Crystal; Space group; Theory; Remark; Energy of formation [eV/atom]; measured
CuAu-ordered GaAlN2; P-4m2; r2SCAN; doubtful: it includes the strain energy of another functional's geometry; -1.09; -
ZrCr2MoN4; P3m1; PET-OMat-S (machine-learned potential); not the ground state; -0.68; -
SnO2; P3121; r2SCAN+rVV10; doubtful: it includes the strain energy of another functional's geometry; -1.52; SnO2 (rutile, P42/mnm): formation enthalpy = -138.8 kcal/mol
InGaAsSb; R3m; revPBE; -; -0.24; -
Fe3AsO7; R3m; PBE; -; -1.12; -
HfN; F-43m; LDA; doubtful: it includes the strain energy of another functional's geometry; -1.83; HfN (B1, Fm-3m): formation enthalpy = -88.2 kcal/mol (298 K)
FeCoNi2; F-43m; PBE; -; 0.03; -
HfSnS2Se2; P3m1; optB88-vdW; -; -1.01; -